Simulation summary

Crystal  Symmetry  System  Functional  Remark  Result
the reaction Ta((CH3)3CN)(N(CH3)2)(NH3)* → Ta((CH3)3CN)(HN(CH3)2)(NH2)* on N-terminated ε-TaN(10-11)  -  -  RPBE//rev-vdW-DF2  this method puts whole depositions too far uphill  reaction energy (each species adsorbed separately) -0.25 eV
tetragonal IrO2  #136  diffusion of interstitial Cu  r²SCAN  not checked against measurements; a structure wasn't relaxed in its final electronic state  migration barrier (along [001]) 0.07 eV; migration barrier (in all three dimensions) 2.71 eV; solution energy at the highest saddle (against bulk Cu) 2.90 eV
the gas-phase ion-pair formation e⁻ + WH2Cl4 → WHCl4⁺ + H⁻ + e⁻  -  -  B2GP-PLYP-D3(BJ)//ωB97X-D3(BJ)  not checked against measurements  thermochemical threshold energy at 0 K 9.46 eV
short-circuited metal-insulator-metal stack (metal: Ir(110), insulator: wurtzite Al0.67Sc0.33N(0001))  -  monodomain ferroelectric 8 cation layers thick, fcc Ir strained to be commensurate with it, less abundant cation ordered into zigzag chains, sharp interfaces  r2SCAN+rVV10  not checked against measurements  out-of-plane zero-field polarization of the structure in the film's middle (counted from the layered hexagonal structure) 102.3 μC/cm²; electric displacement field in the film's middle 100.4 μC/cm²; out-of-plane strain in the film's middle (relative to the bulk at the same in-plane lattice) -0.3 %; mean out-of-plane polar cation-anion offset in the bulk 0.50 Å